glassy S40Te37Ge13P10 was studied in r2SCAN with HSE06's shift (remark: a learned potential made the glass; this method failed a lab check: Tauc gap, between like materials), where its calculated optical band gap (Tauc) equals 1.02 eV.
glassy La2O3-Ta2O5-ZrO2 (molar ratio 46.3:38.9:14.8) was studied in r2SCAN with HSE06's shift (remark: a learned potential made the glass), where its calculated optical band gap (Tauc) equals 5.02 eV and its refractive index at 633 nm equals 2.100.
Within r2SCAN with HSE06's shift, amorphous Ti51Ge49 oxide (remark: a learned potential made the glass) is found to have a calculated optical band gap (Tauc) of 4.41 eV and a refractive index at 633 nm of 2.018.
Within r2SCAN with HSE06's shift, glassy Ta2O5-Bi2O3-TiO2 (molar ratio 43.1:29.3:27.6) (remark: a learned potential made the glass) is found to have a calculated optical band gap (Tauc) of 4.00 eV and a refractive index at 633 nm of 2.281.
glassy Si0.45Y0.35B0.2O1.25N0.31 was studied in r2SCAN with HSE06's shift (remark: a learned potential made the glass), where its calculated optical band gap (Tauc) equals 5.38 eV and its refractive index at 633 nm equals 1.781.
glassy Ge50Se50 was studied in r2SCAN with HSE06's shift (remark: a learned potential made the glass; this method failed a lab check: Tauc gap, between like materials), where its calculated optical band gap (Tauc) equals 0.841 eV.
amorphous Si52B24Y24 oxynitride with 20% N was studied in r2SCAN with HSE06's shift (remark: a learned potential made the glass), where its calculated optical band gap (Tauc) equals 5.42 eV and its refractive index at 633 nm equals 1.733.
Within r2SCAN with HSE06's shift, glassy As46Se30Ge24 (remark: a learned potential made the glass; this method failed a lab check: Tauc gap, between like materials) is found to have a calculated optical band gap (Tauc) of 0.924 eV.
Within r2SCAN with HSE06's shift, glassy SiO1.24N0.51 (remark: a learned potential made the glass) is found to have a calculated optical band gap (Tauc) of 5.09 eV and a refractive index at 633 nm of 1.622.
glassy Ta2O5-TiO2-HfO2 (molar ratio 34.2:43:22.8) was studied in r2SCAN with HSE06's shift (remark: a learned potential made the glass), where its calculated optical band gap (Tauc) equals 4.35 eV and its refractive index at 633 nm equals 2.169.
glassy Si0.83Al0.17O1.77N0.09 was studied in r2SCAN with HSE06's shift (remark: a learned potential made the glass), where its calculated optical band gap (Tauc) equals 6.90 eV and its refractive index at 633 nm equals 1.545.
Within r2SCAN with HSE06's shift, glassy Si0.63Al0.37O0.59N0.82 (remark: a learned potential made the glass) is found to have a calculated optical band gap (Tauc) of 5.10 eV and a refractive index at 633 nm of 1.868.
glassy Si0.95Al0.05O0.07N1.27 was studied in r2SCAN with HSE06's shift (remark: a learned potential made the glass), where its calculated optical band gap (Tauc) equals 4.56 eV and its refractive index at 633 nm equals 2.037.
Within r2SCAN with HSE06's shift, glassy Ge35Te30Si20Sb15 (remark: a learned potential made the glass; this method failed a lab check: Tauc gap, between like materials) is found to have a calculated optical band gap (Tauc) of 0.279 eV.
Within r2SCAN with HSE06's shift, glassy Si0.95Y0.05O1.05N0.62 (remark: a learned potential made the glass) is found to have a calculated optical band gap (Tauc) of 5.13 eV and a refractive index at 633 nm of 1.733.
Within r2SCAN with HSE06's shift, glassy Nb2O5-La2O3-Al2O3 (molar ratio 50:27:23) (remark: a learned potential made the glass) is found to have a calculated optical band gap (Tauc) of 4.59 eV and a refractive index at 633 nm of 2.030.
Within r2SCAN with HSE06's shift, glassy Ta2O5-HfO2 (molar ratio 37.9:62.1) (remark: a learned potential made the glass) is found to have a calculated optical band gap (Tauc) of 4.85 eV and a refractive index at 633 nm of 2.087.
Within r2SCAN with HSE06's shift, amorphous B40Si26Al20Mg14 oxide (remark: a learned potential made the glass) is found to have a calculated optical band gap (Tauc) of 6.91 eV and a refractive index at 633 nm of 1.543.
Within r2SCAN with HSE06's shift, glassy Hf0.56Lu0.44O0.71N0.71 (remark: a learned potential made the glass) is found to have a calculated optical band gap (Tauc) of 3.28 eV and a refractive index at 633 nm of 2.402.
Within r2SCAN with HSE06's shift, amorphous P15S60Se25 (remark: a learned potential made the glass; this method failed a lab check: Tauc gap, between like materials) is found to have a calculated optical band gap (Tauc) of 2.00 eV.
Within r2SCAN with HSE06's shift, amorphous Ge20Te60Se20 (remark: a learned potential made the glass; this method failed a lab check: Tauc gap, between like materials) is found to have a calculated optical band gap (Tauc) of 0.811 eV.
Within r2SCAN with HSE06's shift, glassy HfO2-TiO2-Ta2O5 (molar ratio 66.3:28.4:5.3) (remark: a learned potential made the glass) is found to have a calculated optical band gap (Tauc) of 4.33 eV and a refractive index at 633 nm of 2.174.
Within r2SCAN with HSE06's shift, glassy PbO-Bi2O3-TeO2 (molar ratio 54.1:8.1:37.8) (remark: a learned potential made the glass) is found to have a calculated optical band gap (Tauc) of 3.26 eV and a refractive index at 633 nm of 2.246.
Within r2SCAN with HSE06's shift, glassy Sb50Te50 (remark: a learned potential made the glass; this method failed a lab check: Tauc gap, between like materials) is found to have a calculated optical band gap (Tauc) of 0.591 eV.
Within r2SCAN with HSE06's shift, glassy Te43S38Ge19 (remark: a learned potential made the glass; this method failed a lab check: Tauc gap, between like materials) is found to have a calculated optical band gap (Tauc) of 0.971 eV.
Within r2SCAN with HSE06's shift, glassy As48Te32Ge20 (remark: a learned potential made the glass; this method failed a lab check: Tauc gap, between like materials) is found to have a calculated optical band gap (Tauc) of 0.706 eV.
Within r2SCAN with HSE06's shift, glassy S50Ge32Te18 (remark: a learned potential made the glass; this method failed a lab check: Tauc gap, between like materials) is found to have a calculated optical band gap (Tauc) of 1.30 eV.
amorphous As50Sb10Sn10Te30 was studied in r2SCAN with HSE06's shift (remark: a learned potential made the glass; this method failed a lab check: Tauc gap, between like materials), where its calculated optical band gap (Tauc) equals 0.463 eV.
Within r2SCAN with HSE06's shift, glassy SiO2-doped TiO2 (9 mol% SiO2) (remark: a learned potential made the glass) is found to have a calculated optical band gap (Tauc) of 4.03 eV and a refractive index at 633 nm of 2.364.
Within r2SCAN with HSE06's shift, amorphous Si0.74Ca0.14Mg0.07Al0.05O0.335N0.953 (remark: a learned potential made the glass) is found to have a calculated optical band gap (Tauc) of 4.78 eV and a refractive index at 633 nm of 1.945.
Within r2SCAN with HSE06's shift, glassy Si0.89Y0.06Al0.05O0.29N1.1 (remark: a learned potential made the glass) is found to have a calculated optical band gap (Tauc) of 4.70 eV and a refractive index at 633 nm of 1.968.
Within r2SCAN with HSE06's shift, glassy TiO2-BaO (molar ratio 61:39) (remark: a learned potential made the glass) is found to have a calculated optical band gap (Tauc) of 4.55 eV and a refractive index at 633 nm of 2.017.